Computed values

Task: estimate the RPBE//rev-vdW-DF2 result for Ru(CO)4 adsorbed on Ru(0001) precovered with 5.9 O per nm² (1.02 nm² cell) (remark: the same calculation in rev-vdW-DF2 missed its lab check on clean surfaces; a ligand is bound by another atom than usual; an adsorbed state may be short-lived; it may split as it lands).
Answer: change in adsorption energy from the clean surface (positive if weaker) 0.86 eV

Q: What does RPBE//rev-vdW-DF2 give for Rh(Me-amd)(CO)2 adsorbed on Rh(111) precovered with 1.9 Me-amd per nm² (1.57 nm² cell, Me-amd: N,N'-dimethylacetamidinate) (remark: the same calculation in rev-vdW-DF2 missed its lab check on clean surfaces; a ligand is bound by another atom than usual; it binds differently on the clean surface)?
A: The change in adsorption energy from the clean surface (positive if weaker) is 0.97 eV.

Task: estimate the rev-vdW-DF2 result for Si2H6 on Mo3Si(110) with Si termination and an F precoverage of 17.7 per nm² (supercell area of 1.35 nm²) (remark: this method missed its lab check on clean surfaces; the surface itself rearranges; it may split as it lands; an adsorbate has partly split; it binds differently on the clean surface).
Answer: change in adsorption energy from the clean surface (positive if weaker) 1.44 eV

Q: What does RPBE//rev-vdW-DF2 give for NO adsorbed on the Mo(110) surface with 2.3 preadsorbed EtCp ligands per nm² (supercell area of 1.75 nm²) (remark: the same calculation in rev-vdW-DF2 missed its lab check on clean surfaces; the clean surface's cell may differ in width)?
A: The change in adsorption energy from the clean surface (positive if weaker) is 0.23 eV.

Q: What does optB88-vdW//rev-vdW-DF2 give for H* on Ir(111) precovered with 1.9 hfac/nm² (1.61 nm² cell, hfac: hexafluoroacetylacetonate) (remark: the same calculation in rev-vdW-DF2 missed its lab check on clean surfaces; the clean surface's cell may differ in width)?
A: The change in adsorption energy from the clean surface (positive if weaker) is 0.03 eV.

Task: estimate the RPBE//rev-vdW-DF2 result for SiHCl2 on Co/Si-terminated CoSi(100) with preadsorbed Cp (1.9 nm⁻²) (supercell area of 1.56 nm²) (remark: the same calculation in rev-vdW-DF2 missed its lab check on clean surfaces; the clean surface's cell may differ in width).
Answer: change in adsorption energy from the clean surface (positive if weaker) 0.01 eV